First-principles data

gaseous GaCpMe2⁻, doublet, anion of: (cyclopentadienyl)dimethylgallium by ωB97X-D3(BJ) → distance from the Ga centre to the nearest ligand C atom 2.012 angstrom, longest center-to-ligand Ga–C distance 3.578 angstrom, θ_C-Ga-C 114 deg, smallest C–Ga–Cp(centroid) angle 86 deg, largest C–Ga–Cp(centroid) angle 115 deg